Calculated properties

r2SCAN+rVV10 predicts that InScMgTe₃ (Cmcm) (remark: has imaginary modes; without LO-TO splitting) has a highest-frequency Γ mode without LO–TO splitting of 301 cm^-1.

DFT (r2SCAN) gives chalcopyrite CdGeP2 (I-42d) (at 600 K) a lattice thermal conductivity κL of 6.1 W/mK, a phonon thermal conductivity of the isotopically pure crystal of 6.2 W/mK, a κ_lat (grain size 100 nm) of 2.8 W/mK, a lattice thermal diffusivity αL of 3.4 mm²/s, an isochoric heat capacity per unit volume of 1.79 MJ/(m³ K) and a heat-capacity-weighted mean anharmonic linewidth relative to frequency (%) of 1.6.

HSE06 with spin–orbit coupling gives holes in Mg₂P₂Se₆ (R3̄) a max. power factor/τ (T = 300 K) of 15 ×10¹⁰ W/(m K² s), a max. power factor/τ (T = 600 K) of 25 ×10¹⁰ W/(m K² s) and a max. power factor/τ (T = 900 K) of 31 ×10¹⁰ W/(m K² s).

In experiments on RbBr (Fm-3m), the zone-centre LO phonon is 3.804 THz. r2SCAN and r2SCAN+rVV10 predicts that rock-salt RbBr (Fm-3m) has an ωLO,max of 130 cm^-1.

DFT (r2SCAN) gives MgGeF₄ (C2) a refractive index for light polarized at θ = 77° from z and φ = 0° from x of 1.532, a refractive index for light polarized at θ = 13° from z and φ = 180° from x of 1.542 and a refractive index for light polarized along the b axis of 1.580.

DFT (r2SCAN) gives CdAg₄Si₂S₇ (Cc) a stiffness matrix element C46 of 0.4 GPa.

DFT (r2SCAN) gives Cu₂Sr₂SeSF₂ (P4mm) a conduction-band Fröhlich electron–phonon coupling constant of 1.41, a polaron binding energy E_pol (electron) of 46 meV, a polaron effective mass m*p (electron) of 0.42 m_e and an average energy of the polar longitudinal-optic modes of 32 meV.

DFT (r2SCAN) predicts that AuIn3O6 (P-1) has a r.m.s. amplitude of vibration of gold parallel to the a axis at 298 K of 0.066 Å, an RMS atomic displacement (Au, b axis, 298 K) of 0.056 Å, an Au c-axis RMS displacement at 298 K of 0.059 Å, a r.m.s. amplitude of vibration of indium parallel to the a axis at 298 K of 0.064 Å, an RMS atomic displacement (In, b axis, 298 K) of 0.068 Å and an In c-axis RMS displacement at 298 K of 0.073 Å.